With r²SCAN, we obtain for Ti$_{4}$CO (space group Imma, no. 74) a K$_{0}$ of 169 GPa. With r2SCAN+rVV10, we obtain for CaNiIn$_{4}$ (space group Cmcm, no. 63) a K$_{0}$ of 65 GPa. With r²SCAN, we obtain for Li$_{3}$BS$_{3}$ (space group Pnma, no. 62) a K$_{0}$ of 28 GPa. Calculations on CdSc2Se4 (space group Fd-3m) with r2SCAN+rVV10 yield a K$_{0}$ of 67 GPa. Calculations on CdV$_{2}$O$_{4}$ (space group I4$_{1}$/a, no. 88) with r2SCAN+U yield a K$_{0}$ of 173 GPa. Calculations on Fe$_{3}$Al$_{4}$ (space group I4/mmm, no. 139) with r²SCAN yield a K$_{0}$ of 140 GPa. Calculations on Ce$_{3}$GaC (space group Pm$\bar{3}$m, no. 221) with r²SCAN yield a K$_{0}$ of 61 GPa. With r²SCAN, we obtain for MnFe$_{4}$Ga (space group P3m1, no. 156) a K$_{0}$ of 134 GPa. With r²SCAN, we obtain for SiPN$_{3}$ (space group P2$_{1}$, no. 4) a K$_{0}$ of 147 GPa. With r²SCAN, we obtain for Ta$_{18}$PdGe$_{11}$ (space group C2, no. 5) a K$_{0}$ of 209 GPa. With r2SCAN+U, we obtain for Li$_{4}$Mn$_{3}$Ti$_{2}$O$_{10}$ (space group P$\bar{1}$, no. 2) a K$_{0}$ of 78 GPa. With r2SCAN+rVV10, we obtain for Li$_{5}$Sn$_{2}$Bi (space group P$\bar{3}$m1, no. 164) a K$_{0}$ of 30 GPa.